DFT results

trigonal Br₉CaRb₃Sn₂ (P-3m1, #164) was studied in r2SCAN+rVV10 shifted to the HSE06 gap, where its theoretical absorption onset relative to the band gap equals 0.10 eV, its optical absorption edge at 10 μm⁻¹ (direct transitions only) equals 3.02 eV, its α at 589 nm (direct transitions only) equals 0.00 per μm and its ideal PCE at 0.5 μm absorber thickness (direct transitions only) equals 8.9 %.
Within r2SCAN+rVV10 shifted to the HSE06 gap, BaBiSe3 (P212121) is found to have a theoretical absorption onset relative to the band gap of 0.43 eV, an optical absorption edge at 10 μm⁻¹ (direct transitions only) of 1.82 eV, an α at 589 nm (direct transitions only) of 27 per μm and an ideal PCE at 0.5 μm absorber thickness (direct transitions only) of 21.0 %.